[r²SCAN] amorphous NbN with one Nb atom replaced by Zn, mean over sites (remark: not checked against measurements; a learned potential made the glass; only 1 site gave a value; sites were chosen for an easy hop of the host's atom): energy gained on bringing a Nb vacancy from far away to a neighbouring site = 0.10 eV, ΔE‡ for the hop into a neighboring Nb vacancy = 0.14 eV, Q − Q_self for the vacancy hop, with Nb as the self-diffusing atom (barrier difference less binding) = -1.96 eV